First-principles data

pseudomorphic Al0.5Ga0.5N on GaN(0001), model's 72 N atoms bonded to two Al and two Ga in the Al0.5Ga0.5N in a stack by PBEsol on HSE06 geometries (remark: atoms' shifts narrowly missed their lab check; one small model of the interface; the alloy is an ordered stand-in; includes this model's interface dipole) → mean initial-state N 1s binding-energy shift (relative to the mean line inside the GaN) -0.39 eV, lowest initial-state N 1s binding-energy shift (relative to the mean line inside the GaN) -0.51 eV, highest initial-state N 1s binding-energy shift (relative to the mean line inside the GaN) -0.24 eV
wurtzite Ga0.75Sc0.25N alloyed with In at 4.17% of the cation sites, stress-free, one Ga34Sc12In2N48 SQS, homogeneous ferroelectric reversal along the path through the layered-hexagonal nonpolar reference by HSE06 on r²SCAN+rVV10 geometries → calculated band gap (at the transition state) 2.7 eV